DFT results

tetragonal Mo5Si3(101) grown on orthorhombic Cu3Sn(100) by r2SCAN+rVV10 => separation work 3.03 J/m2, shortest nearest-neighbor distance across the interface 2.42 angstrom, work function of Mo5Si3 minus that of Cu3Sn -0.18 eV
I-42d CuAlS2(110) on Fd-3m C(110) by r2SCAN+rVV10 with HSE06 band edges => valence band offset ΔE_v (positive if lower in C) 0.12 eV, conduction band offset ΔE_c (positive if lower in C) -2.04 eV
Pnma CaH2(100) on P63mc CdS(11-20) by r2SCAN+rVV10 => separation work 0.78 J/m2, shortest nearest-neighbor distance across the interface 1.84 angstrom, interface dipole potential -0.82 eV
Sb3Co on amorphous HfO2 by r2SCAN with HSE06 band edges (remark: a learned potential made the glass; doubtful) => p-type Schottky barrier height 3.217 eV
CoSi–ZnO(000-1) interface by r2SCAN => interfacial energy per unit area (γ_int) -1.09 J/m2
largely disordered Pt3Sr/amorphous Al2O3, with 7 O/nm² at the interface by r2SCAN (remark: a learned potential made the glass; this method failed its lab check) => effective work function (EWF) 4.987 eV
ZnCdSe (Zn fraction 0.1875)/Zn0.75Cd0.25Se0.1875Te0.8125 heterostructure, coherently strained to (001)-oriented Zn0.1875Cd0.8125Se by HSE06 with spin–orbit coupling => conduction band offset ΔE_c (positive if lower in Zn0.1875Cd0.8125Se) 0.918 eV, valence band offset ΔE_v (positive if lower in Zn0.75Cd0.25Se0.1875Te0.8125) -0.796 eV, calculated band gap of Zn0.1875Cd0.8125Se 1.498 eV, calculated band gap of Zn0.75Cd0.25Se0.1875Te0.8125 1.620 eV
Hg0.25Zn0.75S0.0625Te0.9375/AlSb on InAs(110) by HSE06 with spin–orbit coupling => valence band offset ΔE_v (positive if lower in AlSb) -0.248 eV, calculated band gap of Hg0.25Zn0.75S0.0625Te0.9375 1.227 eV, calculated band gap of AlSb 1.362 eV